Simulation summary

amorphous In-Ga-Zn oxide (In:Ga:Zn = 1:3:6), O atom (bonded to 1 In, 1 Ga and 2 Zn; to 1 Ga and 2 Zn without the defect; 3.04 Å from the defect) at an O vacancy (charge 0; the missing O was bonded to 1 In and 2 Zn; nearest metals Zn at 1.6 Å, Zn at 1.7 Å, In at 1.9 Å, Zn at 3.0 Å and Zn at 3.0 Å)
functional: HSE06 on r2SCAN geometries
remark: such values missed their lab check; a learned potential made the glass
nuclear quadrupole coupling constant C_Q of ¹⁷O: -2.49 MHz

amorphous InGaZnO4 of low density (5.24 g/cm³), O atom (bonded to 1 In, 2 Ga and 1 Zn; to 1 In, 1 Ga and 2 Zn without the defect; 3.51 Å from the defect) at interstitial H (charge -1; as a hydroxyl; nearest metals In at 2.6 Å, Zn at 2.6 Å, Ga at 3.0 Å, Ga at 3.0 Å and Ga at 3.1 Å)
functional: HSE06 on r2SCAN geometries
remark: such values missed their lab check; a learned potential made the glass; metals trap two of the electrons, and in HSE06 such forms are almost never as stable as charge +1
nuclear quadrupole coupling constant C_Q of ¹⁷O: -2.51 MHz

In-Ga-Zn oxide (amorphous, 2:1:2 metal atomic ratio), O atom (bonded to 2 In and 1 Zn; 2.96 Å from the defect) at an O vacancy holding two H (charge 0; as two H on metals; the missing O was bonded to 2 In and 2 Zn; nearest metals In at 2.2 Å, In at 2.2 Å, Zn at 2.6 Å, Zn at 3.1 Å and In at 3.7 Å)
functional: r2SCAN meta-GGA
remark: such values missed their lab check; a learned potential made the glass
nuclear quadrupole coupling constant C_Q of ¹⁷O: 5.68 MHz
asymmetry parameter η of the electric field gradient tensor: 0.34

In-Ga-Zn oxide (amorphous, 2:2:1 metal atomic ratio), O atom (bonded to 1 In and 2 Ga; 2.87 Å from the defect) at interstitial H (charge -1; as a hydroxyl; nearest metals Zn at 2.4 Å, In at 2.7 Å, In at 2.8 Å, Ga at 2.9 Å and In at 3.1 Å)
functional: HSE06 on r2SCAN geometries
remark: such values missed their lab check; a learned potential made the glass; metals trap two of the electrons, and in HSE06 such forms are almost never as stable as charge +1; the sign means little, as η is near 1
nuclear quadrupole coupling constant C_Q of ¹⁷O: 5.18 MHz

amorphous In-Zn oxide (In:Zn = 1:3), O atom (bonded to 4 Zn; 2.87 Å from the defect) at an O vacancy holding two H (charge 0; as two H on metals; the missing O was bonded to 1 In and 3 Zn; nearest metals Zn at 1.9 Å, Zn at 2.1 Å, Zn at 2.2 Å, In at 2.3 Å and Zn at 3.0 Å)
functional: LAK on r2SCAN geometries
remark: such values missed their lab check; a learned potential made the glass
nuclear quadrupole coupling constant C_Q of ¹⁷O: -2.18 MHz

amorphous In-Ga-Zn oxide (In:Ga:Zn = 3:1:2), O atom (bonded to 2 In, 1 Ga and 1 Zn; 2.87 Å from the defect) at an O vacancy (charge +2; the missing O was bonded to 2 In and 2 Zn; nearest metals Zn at 1.9 Å, In at 2.2 Å, In at 2.3 Å, Zn at 2.5 Å and In at 3.6 Å)
functional: r2SCAN meta-GGA
remark: such values missed their lab check; a learned potential made the glass
nuclear quadrupole coupling constant C_Q of ¹⁷O: -1.60 MHz
asymmetry parameter η of the electric field gradient tensor: 0.39

amorphous In-Ga-Zn oxide (In:Ga:Zn = 5:1:6), O atom (bonded to 2 In and 2 Zn; 2.70 Å from the defect) at interstitial H (charge +1; as a hydroxyl; nearest metals Zn at 2.5 Å, Zn at 2.6 Å, In at 2.6 Å, In at 2.6 Å and In at 2.8 Å)
functional: LAK on r2SCAN geometries
remark: such values missed their lab check; a learned potential made the glass
nuclear quadrupole coupling constant C_Q of ¹⁷O: 2.11 MHz

In-Ga-Zn oxide (amorphous, 1:2:1 metal atomic ratio), O atom (bonded to 3 Ga; 3.77 Å from the defect) at an O vacancy holding two H (charge +2; as one H on metal and a hydroxyl; the missing O was bonded to 2 In, 1 Ga and 1 Zn; nearest metals Zn at 2.0 Å, Ga at 2.1 Å, In at 2.5 Å, In at 2.9 Å and Ga at 3.2 Å)
functional: LAK on r2SCAN geometries
remark: such values missed their lab check; a learned potential made the glass
nuclear quadrupole coupling constant C_Q of ¹⁷O: 4.67 MHz

In-Ga-Zn oxide (amorphous, 5:1:3 metal atomic ratio), O atom (neighbours Ga at 1.84 Å (which has 4 O), Zn at 1.94 Å (4 O), In at 2.08 Å (5 O); 3.46 Å from the defect) at an O vacancy (charge +2; the missing O was bonded to 3 In and 1 Zn; nearest metals Zn at 2.1 Å, In at 2.5 Å, In at 2.8 Å, In at 2.9 Å and Zn at 3.2 Å)
functional: r2SCAN meta-GGA
remark: such values missed their lab check; a learned potential made the glass; includes a lasting rearrangement of the glass
nuclear quadrupole coupling constant C_Q of ¹⁷O: 3.35 MHz
asymmetry parameter η of the electric field gradient tensor: 0.11

amorphous Ga2O3, O atom (bonded to 3 Ga; 2.64 Å from the defect) at interstitial H (charge +1; as a hydroxyl; nearest metals Ga at 2.4 Å, Ga at 2.4 Å, Ga at 2.7 Å, Ga at 2.7 Å and Ga at 2.7 Å)
functional: LAK on r2SCAN geometries
remark: such values missed their lab check; a learned potential made the glass
nuclear quadrupole coupling constant C_Q of ¹⁷O: 4.58 MHz

In-Ga-Zn oxide (amorphous, 2:1:3 metal atomic ratio), O atom (bonded to 1 Ga and 2 Zn at 1.83 to 1.95 Å), no defects, quench #1
functional: HSE06 on r2SCAN geometries
remark: such values missed their lab check; a learned potential made the glass
nuclear quadrupole coupling constant C_Q of ¹⁷O: 3.86 MHz

amorphous In2O3, O atom (bonded to 4 In; 3.57 Å from the defect) at an O vacancy (charge +2; the missing O was bonded to 4 In; nearest metals In at 1.9 Å, In at 2.3 Å, In at 2.6 Å, In at 2.8 Å and In at 3.0 Å)
functional: r2SCAN meta-GGA
remark: such values missed their lab check; a learned potential made the glass
nuclear quadrupole coupling constant C_Q of ¹⁷O: 2.45 MHz
asymmetry parameter η of the electric field gradient tensor: 0.32

non-crystalline Ga-Zn oxide of metal composition Ga:Zn = 2:1, O atom (bonded to 3 Ga at 1.85 to 1.95 Å), no defects, quench #1
functional: HSE06 on r2SCAN geometries
remark: such values missed their lab check; a learned potential made the glass
nuclear quadrupole coupling constant C_Q of ¹⁷O: 6.60 MHz

amorphous In-Ga-Zn oxide (In:Ga:Zn = 4:2:3), O atom (bonded to 2 In and 2 Zn; 3.98 Å from the defect) at an O vacancy (charge +2; the missing O was bonded to 2 In, 1 Ga and 1 Zn; nearest metals Zn at 2.0 Å, In at 2.2 Å, Ga at 2.3 Å, In at 2.6 Å and Zn at 3.1 Å)
functional: HSE06 on r2SCAN geometries
remark: such values missed their lab check; a learned potential made the glass
nuclear quadrupole coupling constant C_Q of ¹⁷O: -2.81 MHz

amorphous In-Ga-Zn oxide (In:Ga:Zn = 1:1:2), O atom (bonded to 1 In, 1 Ga and 2 Zn; 3.21 Å from the defect) at interstitial H (charge -1; as a hydroxyl; nearest metals Zn at 2.5 Å, Zn at 2.6 Å, Ga at 2.9 Å, In at 3.4 Å and Ga at 3.5 Å)
functional: r2SCAN meta-GGA
remark: such values missed their lab check; a learned potential made the glass; metals trap two of the electrons, and in HSE06 such forms are almost never as stable as charge +1
nuclear quadrupole coupling constant C_Q of ¹⁷O: 2.95 MHz
asymmetry parameter η of the electric field gradient tensor: 0.77

non-crystalline In-Zn oxide of metal composition In:Zn = 5:1, O atom (bonded to 3 In and 1 Zn; 3.49 Å from the defect) at an O vacancy (charge +2; the missing O was bonded to 4 In and 1 Zn; nearest metals Zn at 2.2 Å, In at 2.5 Å, In at 2.6 Å, In at 2.7 Å and In at 2.8 Å)
functional: LAK on r2SCAN geometries
remark: such values missed their lab check; a learned potential made the glass
nuclear quadrupole coupling constant C_Q of ¹⁷O: -3.02 MHz

non-crystalline Ga-Zn oxide of metal composition Ga:Zn = 1:5, O atom (bonded to 3 Zn; 2.60 Å from the defect) at interstitial H (charge -1; as H on metal; nearest metals Zn at 1.6 Å, Zn at 1.8 Å, Zn at 2.6 Å, Ga at 2.9 Å and Zn at 3.2 Å)
functional: LAK on r2SCAN geometries
remark: such values missed their lab check; a learned potential made the glass; usually not the lowest form at this charge
nuclear quadrupole coupling constant C_Q of ¹⁷O: 3.97 MHz

In-Ga-Zn oxide (amorphous, 1:1:4 metal atomic ratio), O atom (bonded to 1 In and 3 Zn at 1.94 to 2.21 Å), no defects, quench #3
functional: r2SCAN meta-GGA
remark: such values missed their lab check; a learned potential made the glass; the sign means little, as η is near 1
nuclear quadrupole coupling constant C_Q of ¹⁷O: -2.63 MHz
asymmetry parameter η of the electric field gradient tensor: 0.95

non-crystalline In-Ga oxide of metal composition In:Ga = 3:1, O atom (bonded to 3 In at 2.05 to 2.10 Å), no defects, quench #2
functional: r2SCAN meta-GGA
remark: such values missed their lab check; a learned potential made the glass
nuclear quadrupole coupling constant C_Q of ¹⁷O: 5.40 MHz
asymmetry parameter η of the electric field gradient tensor: 0.33

In-Ga-Zn oxide (amorphous, 3:1:1 metal atomic ratio), O atom (bonded to 3 In and 1 Ga; 3.94 Å from the defect) at interstitial H (charge -1; as a hydroxyl; nearest metals In at 2.7 Å, In at 2.7 Å, In at 3.0 Å, In at 3.3 Å and In at 3.5 Å)
functional: HSE06 on r2SCAN geometries
remark: such values missed their lab check; a learned potential made the glass; it may ionize in a larger cell; metals trap two of the electrons, and in HSE06 such forms are almost never as stable as charge +1
nuclear quadrupole coupling constant C_Q of ¹⁷O: -1.78 MHz

non-crystalline Ga-Zn oxide of metal composition Ga:Zn = 1:2, O atom (neighbours Zn at 1.92 Å (which has 4 O), Zn at 1.99 Å (3 O), Zn at 1.99 Å (5 O), Zn at 2.04 Å (4 O); 2.59 Å from the defect) at interstitial H (charge -1; as H on metal; nearest metals Zn at 1.7 Å, Zn at 1.7 Å, Zn at 2.6 Å, Ga at 2.6 Å and Zn at 3.4 Å)
functional: r2SCAN meta-GGA
remark: such values missed their lab check; a learned potential made the glass; usually not the lowest form at this charge
nuclear quadrupole coupling constant C_Q of ¹⁷O: 2.92 MHz
asymmetry parameter η of the electric field gradient tensor: 0.41

In-Ga-Zn oxide (amorphous, 2:3:1 metal atomic ratio), O atom (neighbours Ga at 1.90 Å (which has 5 O), In at 2.16 Å (5 O), In at 2.17 Å (6 O); 3.92 Å from the defect) at an O vacancy (charge 0; the missing O was bonded to 1 In and 2 Ga; nearest metals Ga at 1.4 Å, Ga at 1.7 Å, In at 2.3 Å, Ga at 3.5 Å and Zn at 3.6 Å)
functional: r2SCAN meta-GGA
remark: such values missed their lab check; a learned potential made the glass; the sign means little, as η is near 1
nuclear quadrupole coupling constant C_Q of ¹⁷O: -2.99 MHz
asymmetry parameter η of the electric field gradient tensor: 0.99

amorphous In-Ga-Zn oxide (In:Ga:Zn = 10:1:1), O atom (bonded to 4 In at 2.09 to 2.32 Å), defect-free, quenched sample 2
functional: r2SCAN with semicore states
remark: such values missed their lab check; a learned potential made the glass
nuclear quadrupole coupling constant C_Q of ¹⁷O: 3.46 MHz

amorphous In-Zn oxide (In:Zn = 1:2), O atom (bonded to 2 In and 2 Zn; 3.01 Å from the defect) at an O vacancy (charge 0; the missing O was bonded to 2 In and 3 Zn; nearest metals Zn at 2.0 Å, In at 2.0 Å, Zn at 2.1 Å, In at 2.2 Å and Zn at 2.5 Å)
functional: r2SCAN meta-GGA
remark: such values missed their lab check; a learned potential made the glass; it may ionize in a larger cell
nuclear quadrupole coupling constant C_Q of ¹⁷O: 2.01 MHz
asymmetry parameter η of the electric field gradient tensor: 0.76

In-Ga-Zn oxide (amorphous, 4:1:1 metal atomic ratio), O atom (bonded to 3 In and 1 Zn at 2.10 to 2.25 Å), no defects, quench #4
functional: r2SCAN meta-GGA
remark: such values missed their lab check; a learned potential made the glass
nuclear quadrupole coupling constant C_Q of ¹⁷O: 2.62 MHz
asymmetry parameter η of the electric field gradient tensor: 0.82

In-Ga-Zn oxide (amorphous, 1:3:2 metal atomic ratio), O atom (bonded to 1 In and 2 Ga; 4.00 Å from the defect) at interstitial H (charge -1; as H on metal; nearest metals In at 1.7 Å, Zn at 1.9 Å, Ga at 2.3 Å, Ga at 2.9 Å and In at 3.3 Å)
functional: LAK on r2SCAN geometries
remark: such values missed their lab check; a learned potential made the glass; usually not the lowest form at this charge
nuclear quadrupole coupling constant C_Q of ¹⁷O: 4.55 MHz

In-Ga-Zn oxide (amorphous, 2:1:1 metal atomic ratio), O atom (bonded to 2 In and 1 Ga; 2.51 Å from the defect) at an O vacancy (charge +2; the missing O was bonded to 1 In and 2 Ga; nearest metals In at 2.1 Å, Ga at 2.6 Å, Ga at 2.7 Å, Zn at 3.2 Å and In at 3.3 Å)
functional: HSE06 on r2SCAN geometries
remark: such values missed their lab check; a learned potential made the glass; the sign means little, as η is near 1
nuclear quadrupole coupling constant C_Q of ¹⁷O: 5.15 MHz